Calculated properties

FeIrPt6 (space group No. 139) / LDA / density of states within about 0.2 eV of the Fermi energy 0.940 states/eV per atom / spin polarization around the Fermi energy 8.28 % / maximum local spin moment 2.924 μ_B
SnAsO4 (space group No. 119) / r2SCAN / density of states within about 0.2 eV of the Fermi energy 0.132 states/eV per atom
Sn3CdS4 (space group No. 221) / PBEsol / density of states within about 0.2 eV of the Fermi energy 0.161 states/eV per atom / G_VRH 28.26 GPa / isotropic Young's modulus in the Voigt–Reuss–Hill (VRH) scheme 74.00 GPa / second-order elastic constant C11 144.9 GPa / second-order elastic constant C12 24.57 GPa / second-order elastic constant C44 16.11 GPa
TiPt2Al5 (space group No. 139) / WC / density of states within about 0.2 eV of the Fermi energy 0.308 states/eV per atom
CuIn5 (space group No. 65), on the lattice of AgIn5 / optB88-vdW / density of states within about 0.2 eV of the Fermi energy 0.454 states/eV per atom
AuAg4Zn4 (space group I4/mmm) / r2SCAN / density of states within about 0.2 eV of the Fermi energy 0.271 states/eV per atom / G_VRH 20.01 GPa / isotropic Young's modulus in the Voigt–Reuss–Hill (VRH) scheme 56.54 GPa / second-order elastic constant C11 136.7 GPa / second-order elastic constant C12 90.56 GPa / second-order elastic constant C13 107.2 GPa
BaMn2NP (space group No. 63) / WC (remark: not the ground state) / density of states within about 0.2 eV of the Fermi energy 0.737 states/eV per atom / spin polarization around the Fermi energy -22.39 % / maximum local spin moment 1.198 μ_B
ZrV2C2 (space group No. 71) / PBEsol / density of states within about 0.2 eV of the Fermi energy 0.367 states/eV per atom
Co3PdNi2 (space group No. 10) / PBEsol / density of states within about 0.2 eV of the Fermi energy 1.142 states/eV per atom / spin polarization around the Fermi energy -74.22 % / G_VRH 110.9 GPa / isotropic Young's modulus in the Voigt–Reuss–Hill (VRH) scheme 285.8 GPa / maximum local spin moment 1.784 μ_B / Voigt-Reuss-Hill Poisson ratio ν_VRH 0.289
Al3S4 (space group No. 12) / HSE06 / density of states within about 0.2 eV of the Fermi energy 0.130 states/eV per atom
AuPbBi (space group P3m1), +2% biaxial strain in the (0001) plane / PBEsol / density of states within about 0.2 eV of the Fermi energy 0.436 states/eV per atom / ⟨v_F⟩ 8.812 10⁵ m/s / avg. in-plane stress (+ = tension) 0.794 GPa
Zr4TiIn5 (space group No. 123) / TASK / density of states within about 0.2 eV of the Fermi energy 0.581 states/eV per atom
BiS (space group No. 12) / LDA / density of states within about 0.2 eV of the Fermi energy 0.234 states/eV per atom / ⟨v_F⟩ 4.666 10⁵ m/s
Ce2CN2O2 (space group No. 164) / LDA+U / density of states within about 0.2 eV of the Fermi energy 2.111 states/eV per atom / spin polarization around the Fermi energy 91.50 % / maximum local spin moment 0.806 μ_B
HfFeRhTl (space group No. 216) / PBEsol / density of states within about 0.2 eV of the Fermi energy 0.299 states/eV per atom / ⟨v_F⟩ 2.768 10⁵ m/s / G_VRH 81.00 GPa / isotropic Young's modulus in the Voigt–Reuss–Hill (VRH) scheme 212.5 GPa / second-order elastic constant C11 269.9 GPa / second-order elastic constant C12 147.4 GPa
orthorhombic PdSn, -0.8% uniaxial strain along [010] / PBEsol / density of states within about 0.2 eV of the Fermi energy 0.238 states/eV per atom
PbSiC2 (space group No. 25), at 2 GPa / r2SCAN+rVV10 / density of states within about 0.2 eV of the Fermi energy 0.306 states/eV per atom
TaW2S2Se4 (space group No. 156), at 4 GPa / HSE06+D3(BJ) / density of states within about 0.2 eV of the Fermi energy 0.222 states/eV per atom
Ge2Si2C (space group No. 44), -3.6% biaxial strain in the (100) plane / HSE06 / density of states within about 0.2 eV of the Fermi energy 0.045 states/eV per atom
Mo2Rh3 (space group I4/mmm), on the lattice of Hf2Rh3 / TM / density of states within about 0.2 eV of the Fermi energy 1.534 states/eV per atom
Ni5Ge2Si3 (space group No. 10), at 4.5 GPa / revTPSS / density of states within about 0.2 eV of the Fermi energy 0.389 states/eV per atom
ZrTa3C4 (space group No. 221) / r2SCAN / density of states within about 0.2 eV of the Fermi energy 0.277 states/eV per atom
SrAg2Al2 (space group No. 129) / HSE06 (remark: doubtful) / density of states within about 0.2 eV of the Fermi energy 0.437 states/eV per atom
NaSn2As2 (space group No. 166), -0.75% uniaxial strain along [1-100] / r2SCAN / density of states within about 0.2 eV of the Fermi energy 0.280 states/eV per atom / elastic strain energy 0.211 meV per atom / uniaxial normal stress (compression negative) -0.420 GPa